Compound; Space group; Method; Remark; Frequency of the lowest Γ-point optical mode (negative values denote imaginary frequencies) [cm^-1]
PdNi2B; Cmcm; PBEsol; -; 120.7
TiPtCuAl; F-43m; EAM (force field); -; 120.6
Pt2SnBi; P-6m2; PBEsol; -; 68.78
Sc3Mn2PdGe3; Amm2; MACE-MPA-0 (machine-learned potential); not the ground state; 95.62
Fe6ZrGe4; R-3m; PET-OMat-S (machine-learned potential); not the ground state; 72.93
Mg4La2IrRh; Amm2; PBEsol; -; 58.37
Sc2InS; R-3m; MACE-MPA-0 (machine-learned potential); -; 104.8
Ta5NbW6; Immm; PET-MAD-S 1.6 (machine-learned potential); -; 94.57
In5NP2As2; Cm; SevenNet-l3i5 (machine-learned potential); -; 58.61
Sb2OS2; Cmc2_1; PBEsol; -; 51.88
Sc2Pd3Sn2; R3m; PET-OMat-S (machine-learned potential); -; 59.92
Ta3GeSi5; C2; PBEsol; -; 100.0
V5Cr4; I4/mmm; MACE-MPA-0 (machine-learned potential); -; 157.5
Ti6NO2; P-31m; PBEsol; -; 172.9
Ta2W2VC5; I4/mmm; PBEsol; -; 88.16
Pb7S2Se2Te3; P-1; PBEsol; doubtful: it relaxed to a cell whose proportions differ from the given one's by over 8%; 15.28
CoTi2Ge2; P4/mbm; PBEsol; -; 70.46
Co4PdNi; P3m1; PET-OMat-S (machine-learned potential); -; 64.25
YNi2Cu; R-3m; PET-OMat-S (machine-learned potential); -; 82.05
Ti3Fe4Ga; P4/mmm; PBEsol; -; 94.65
TiNi3Al4; I4/mmm; MEAM (force field); doubtful: it relaxed to a cell whose proportions differ from the given one's by over 8%; 117.1
TaWO4; Cm; rVV10; -; 133.2
PbTi2O5; Pmmn; SevenNet-l3i5 (machine-learned potential); -; 28.18
AgCuNiSn; R-3m; PBEsol; -; 55.38